vdW-DF-cx predicts that TiAs2SeS4 in C2, no. 5 has a magnetization M of 0.00 μB/atom.
HSE06 gives Sr2YRuO6 in P21/c a calculated VBM–CBM gap of 2.38 eV.
r2SCAN gives Co9Ni4H3 in R-3m, no. 166 a theoretical density of 8.76 g/cc, a ΔE vs. competing phases of 50 meV atom⁻¹, a cohesive energy (E_coh) of 4.23 eV atom⁻¹ and a density of states at the Fermi level of 0.71 per eV per atom.
r2SCAN+rVV10 predicts that HfPS2 in P-3m1, no. 164 has a volume of 22.0 Å3/atom.